Simulation summary

compound & symmetry & functional & bulk modulus [GPa] \\
\hline
Ta$_{2}$PtTe$_{6}$ & C2/m & r2SCAN+rVV10 & 38 \\
MoRh$_{6}$Zn & P4/mmm & r2SCAN & 256 \\
C$_{24}$H$_{26}$N$_{4}$ & P-1 & r2SCAN+rVV10 & 12 \\
SrHf(PO$_{4}$)$_{2}$ & P-3 & r2SCAN & 37 \\
Ca$_{3}$Pt$_{4}$Ga$_{4}$ & I-43m & r2SCAN & 103 \\
Zn$_{4}$Te$_{3}$Se & P-43m & r2SCAN+rVV10 & 55 \\
Rh$_{2}$SnBi & P-6m2 & r2SCAN & 138 \\
Cu9In4 & P-43m & r2SCAN & 121 \\
Ba3Ag2S4 & C2/m & r2SCAN+rVV10 & 51 \\
MnTe$_{2}$S$_{6}$ & C2/m & r2SCAN+rVV10 & 29 \\
Ba3MoO6 & P21/c & r2SCAN & 103 \\
Ta$_{5}$VMn$_{4}$ & P4/mmm & r2SCAN & 230 \\